First-principles data

According to GGA-PBEsol, A15 Mo3Al in Pm-3n has a mean atomic volume of 14.9 Å³ per atom. According to SevenNet-0 (machine-learned potential), Ga5 Zn1 in Cmmm, No. 65 (remark: doubtful: it relaxed to a cell whose proportions differ from the given one's by over 8%) has a lowest Γ-point phonon frequency excluding acoustic modes (imaginary reported as negative) of 29.31 1/cm. According to rSCAN, Al1 As1 Bi3 Ga3 in Pmm2, No. 25 (remark: doubtful: it includes the strain energy of another functional's geometry) has a ΔEf of -0.13 eV atom⁻¹. At the HSEsol level, La1 P2 Pt2 Sr1 in P-3m1, No. 164 shows a calculated bandgap energy of 0.00 eV. At the GGA-PBEsol level, In1 N4 Sc1 Y2 in C2, No. 5 shows a mean atomic volume of 13.1 Å³ per atom. According to vdW-DF-cx, rokühnite (H4FeO2Cl2) (+1.5% uniaxial strain along [001]) (remark: doubtful) has a strain energy per atom of 0.339 meV/atom. According to TASK, B3 C1 Fe1 Mn3 in Pm, No. 6 (+0.8% biaxial strain in the (001) plane) has a density of states N(E) averaged over approximately EF ± 0.2 eV of 0.335 states/eV per atom, a spin polarisation near the Fermi level of 14.70 % and a maximum local spin moment of 2.795 μ_B. At the SCAN0 level, Mg3 Nb2 Se8 in C2/m, No. 12 shows a calculated bandgap energy of 2.96 eV. At the r²SCAN level, P1 Pb1 Zr2 in P6_3/mmc, No. 194 (-1.5% biaxial strain in the (10-10) plane) shows a mean atomic volume of 21.7 Å³ per atom. At the rev-vdW-DF2 level, Ge1 H4 in I-43m, No. 217 shows an optical transition energy (median) of 7.817 eV. At the GGA-PBEsol level, NaLiB2C2 in P-6m2 (+3% uniaxial strain along [0001]) shows a strain energy per atom of 4.472 meV/atom and a σ_uniaxial (tensile > 0) of 5.758 GPa. According to SevenNet-l3i5 (machine-learned potential), Al4 Co1 Cu5 in P3m1, No. 156 (remark: without LO-TO splitting) has a highest Γ-point phonon frequency of 331 1/cm. According to DFT-LDA, Ge1 P1 Se1 in C2/m, No. 12 has a mean atomic volume of 22.0 Å³ per atom. According to HSE, Cr1 Pt5 in Pm, No. 6 (+2.4% uniaxial strain along [010], other dimensions held) has a net magnetization of 0.00 μB per atom. At the rSCAN level, CrGaB2O6 in R-3 (+2.25% uniaxial strain along [0001], other dimensions held) shows a net magnetization of 0.30 μB per atom. At the rev-vdW-DF2 level, Nb3 Te2 in I4/mmm, No. 139 (-0.75% uniaxial strain along [110]) shows a mean atomic volume of 22.3 Å³ per atom. According to r²SCAN+D3(BJ), KIrS2 in P-3m1 has a harmonic mean of the directional hole effective masses of 0.942 m_0. At the optB88-vdW level, InGaMgO4 in R3m (+1.6% biaxial strain in the (0001) plane) (remark: doubtful) shows a harmonic mean of the directional hole effective masses of 2.481 m_0. At the evGW0@r²SCAN level, O4 Ru1 in C2/c, No. 15 shows a calculated bandgap energy of 5.19 eV. According to r²SCAN, Zr5Te4 in I4/m (-3% biaxial strain in the (001) plane) has a strain perpendicular to the (001) plane of 2.375 %. According to mTASK, O6 Pb1 Sr1 Te1 in P312, No. 149 (remark: doubtful) has a harmonic mean of the directional hole effective masses of 5.566 m_0. According to PET-OMat-S (machine-learned potential), HfMn4Zn in F-43m has a mean atomic volume of 13.1 Å³ per atom. At the HSE06+D3 level, YLuCl2Br4 in C2 shows a calculated lowest direct band-gap energy E_dir of 5.431 eV. According to PBEsol+SOC, Ni2 O4 Si1 in Fd-3m, No. 227 (+3% biaxial strain in the (001) plane) has a net magnetization of 0.57 μB per atom.